Calculated properties

r²SCAN+rVV10 predicts that Pb3Te2I2 (space group C2/m) has a ⟨q_Bader⟩(Pb) of 0.84 e, a ⟨q_Bader⟩(Te) of -0.73 e and a ⟨q_Bader⟩(I) of -0.53 e.
DFT (r2SCAN) predicts that AgMg2Sc (space group F-43m) has a ⟨q_Bader⟩(Sc) of 1.28 e, a ⟨q_Bader⟩(Mg) of 0.94 e and a ⟨q_Bader⟩(Ag) of -3.15 e.
r²SCAN+rVV10 gives AgBa3NbS6 (space group R-3c) a ⟨q_Bader⟩(Ag) of 0.49 e, a ⟨q_Bader⟩(Ba) of 1.48 e, a ⟨q_Bader⟩(Nb) of 2.11 e and a ⟨q_Bader⟩(S) of -1.17 e.
r²SCAN+U+rVV10 predicts that F6Hg3O2V (space group C2/m) has a ⟨q_Bader⟩(Hg) of 1.18 e, a ⟨q_Bader⟩(V) of 2.44 e, a ⟨q_Bader⟩(O) of -0.91 e and a ⟨q_Bader⟩(F) of -0.69 e.
r²SCAN+rVV10 gives β-I2Pt (space group P21/c) a ⟨q_Bader⟩(Pt) of -0.06 e and a ⟨q_Bader⟩(I) of 0.03 e.
r²SCAN+rVV10 predicts that C8H4N4O2Pb (space group C2221) has a ⟨q_Bader⟩(Pb) of 1.44 e, a ⟨q_Bader⟩(C) of 0.32 e, a ⟨q_Bader⟩(O) of -1.26 e, a ⟨q_Bader⟩(N) of -0.46 e and a ⟨q_Bader⟩(H) of 0.09 e.
DFT (r2SCAN) predicts that IO12Y6 (space group R-3) has a ⟨q_Bader⟩(Y) of 2.24 e, a ⟨q_Bader⟩(I) of 2.95 e and a ⟨q_Bader⟩(O) of -1.37 e.
r²SCAN+rVV10 gives C12H12Cl3FN4O3S (space group P1) a ⟨q_Bader⟩(C) of 0.36 e, a ⟨q_Bader⟩(H) of 0.27 e, a ⟨q_Bader⟩(O) of -1.42 e, a ⟨q_Bader⟩(N) of -1.34 e, a ⟨q_Bader⟩(S) of 3.36 e and a ⟨q_Bader⟩(Cl) of -0.20 e.
DFT (r2SCAN) predicts that NbTiZn2 (space group P4/mmm) has a ⟨q_Bader⟩(Ti) of 1.15 e, a ⟨q_Bader⟩(Nb) of 0.32 e and a ⟨q_Bader⟩(Zn) of -0.73 e.
r²SCAN+rVV10 gives K2NiVSe4 (space group Fddd) a ⟨q_Bader⟩(K) of 0.83 e, a ⟨q_Bader⟩(Ni) of 0.35 e, a ⟨q_Bader⟩(V) of 1.38 e and a ⟨q_Bader⟩(Se) of -0.85 e.
DFT (r2SCAN) predicts that Gd3CuSiS7 (space group P63) has a ⟨q_Bader⟩(Gd) of 1.95 e, a ⟨q_Bader⟩(Cu) of 0.39 e, a ⟨q_Bader⟩(Si) of 2.71 e and a ⟨q_Bader⟩(S) of -1.28 e.
r²SCAN+rVV10 gives AgBr6Sb (space group P42/m) a ⟨q_Bader⟩(Ag) of 0.56 e, a ⟨q_Bader⟩(Sb) of 1.81 e and a ⟨q_Bader⟩(Br) of -0.39 e.
DFT (r2SCAN) predicts that Ca5Y (space group P2/m) has a ⟨q_Bader⟩(Ca) of 0.66 e and a ⟨q_Bader⟩(Y) of -2.79 e.
r²SCAN+U predicts that KMn6O24P7 (space group P21/m) has a ⟨q_Bader⟩(K) of 0.89 e, a ⟨q_Bader⟩(Mn) of 1.62 e, a ⟨q_Bader⟩(P) of 3.88 e and a ⟨q_Bader⟩(O) of -1.58 e.
DFT (r2SCAN) predicts that LiMg3Zn (space group Cmcm) has a ⟨q_Bader⟩(Li) of 0.83 e, a ⟨q_Bader⟩(Mg) of 0.95 e and a ⟨q_Bader⟩(Zn) of -3.48 e.
DFT (r2SCAN) predicts that Na2LaYF8 (space group I-4m2) has a ⟨q_Bader⟩(Na) of 0.91 e, a ⟨q_Bader⟩(La) of 2.36 e, a ⟨q_Bader⟩(Y) of 2.41 e and a ⟨q_Bader⟩(F) of -0.83 e.
DFT (r2SCAN) gives C4HfZr5 (space group C2/m) a ⟨q_Bader⟩(Hf) of 1.98 e, a ⟨q_Bader⟩(Zr) of 1.36 e and a ⟨q_Bader⟩(C) of -2.19 e.
DFT (r2SCAN) gives As4P2Pd6Sr3 (space group Immm) a ⟨q_Bader⟩(Sr) of 1.42 e, a ⟨q_Bader⟩(Pd) of -0.29 e, a ⟨q_Bader⟩(As) of -0.47 e and a ⟨q_Bader⟩(P) of -0.33 e.
DFT (r2SCAN) gives BaCaLa2Ru (space group P4/mmm) a ⟨q_Bader⟩(Ba) of 0.47 e, a ⟨q_Bader⟩(Ca) of 1.14 e, a ⟨q_Bader⟩(La) of 0.47 e and a ⟨q_Bader⟩(Ru) of -2.44 e.
DFT (r2SCAN) predicts that CoTiZr4 (space group P4/mcc) has a ⟨q_Bader⟩(Zr) of 0.64 e, a ⟨q_Bader⟩(Ti) of -0.65 e and a ⟨q_Bader⟩(Co) of -1.91 e.
r²SCAN+rVV10 predicts that AlTe5Y6 (space group C2/m) has a ⟨q_Bader⟩(Y) of 1.61 e, a ⟨q_Bader⟩(Al) of -2.12 e and a ⟨q_Bader⟩(Te) of -1.51 e.
DFT (r2SCAN) predicts that FeZnZr4 (space group P4/mcc) has a ⟨q_Bader⟩(Zr) of 0.71 e, a ⟨q_Bader⟩(Fe) of -1.58 e and a ⟨q_Bader⟩(Zn) of -1.27 e.
r²SCAN+rVV10 gives C12H10Cl2N2O6 (space group P-1) a ⟨q_Bader⟩(C) of 0.63 e, a ⟨q_Bader⟩(H) of 0.29 e, a ⟨q_Bader⟩(O) of -1.24 e, a ⟨q_Bader⟩(N) of -1.31 e and a ⟨q_Bader⟩(Cl) of -0.22 e.
r²SCAN+rVV10 gives Ba2Sb2Zn (space group Ibam) a ⟨q_Bader⟩(Ba) of 1.30 e, a ⟨q_Bader⟩(Zn) of 0.17 e and a ⟨q_Bader⟩(Sb) of -1.39 e.
DFT (r2SCAN) predicts that CaIr4Sr (space group F-43m) has a ⟨q_Bader⟩(Sr) of 1.32 e, a ⟨q_Bader⟩(Ca) of 1.39 e and a ⟨q_Bader⟩(Ir) of -0.68 e.
r²SCAN+rVV10 predicts that FeC6N6H4 (space group P21/c) has a ⟨q_Bader⟩(Fe) of 1.06 e, a ⟨q_Bader⟩(C) of 0.94 e, a ⟨q_Bader⟩(N) of -1.52 e and a ⟨q_Bader⟩(H) of 0.61 e.
DFT (r2SCAN) gives Sr2MgPd4Al3 (space group P-4m2) a ⟨q_Bader⟩(Sr) of 1.39 e, a ⟨q_Bader⟩(Mg) of 1.47 e, a ⟨q_Bader⟩(Pd) of -2.04 e and a ⟨q_Bader⟩(Al) of 1.30 e.
DFT (r2SCAN) gives As2CoHf4Ni (space group Pm) a ⟨q_Bader⟩(Hf) of 1.52 e, a ⟨q_Bader⟩(Co) of -1.50 e, a ⟨q_Bader⟩(Ni) of -1.47 e and a ⟨q_Bader⟩(As) of -1.55 e.
DFT (r2SCAN) predicts that Au7Al (space group Fm-3m) has a ⟨q_Bader⟩(Au) of -0.21 e and a ⟨q_Bader⟩(Al) of 1.50 e.
DFT (r2SCAN) predicts that Rb2PaUO6 (space group P4/mmm) has a ⟨q_Bader⟩(Rb) of 0.84 e, a ⟨q_Bader⟩(Pa) of 2.96 e, a ⟨q_Bader⟩(U) of 2.80 e and a ⟨q_Bader⟩(O) of -1.24 e.
r²SCAN+U+rVV10 predicts that Rb3VCl6 (space group C2/c) has a ⟨q_Bader⟩(Rb) of 0.87 e, a ⟨q_Bader⟩(V) of 1.80 e and a ⟨q_Bader⟩(Cl) of -0.73 e.
r²SCAN+rVV10 predicts that Ag4SnBr6 (space group Cm) has a ⟨q_Bader⟩(Ag) of 0.53 e, a ⟨q_Bader⟩(Sn) of 1.19 e and a ⟨q_Bader⟩(Br) of -0.55 e.